When WO3 (P21/c) is measured, the smallest direct gap is 3.5 eV (direct optical gap, photoelectrochemical). According to HSE06, WO3 (P31m) has a calculated smallest direct gap of 4.29 eV.